Formula  Space group  Theory  Remark  Energy of mixing ΔE_mix (reference states: Hg2SeTe and Hg2STe, both in space group I-42d) [meV/atom]
Hg8SeS3Te4  C2  HSE06  doubtful: it includes the strain energy of another functional's geometry  0.777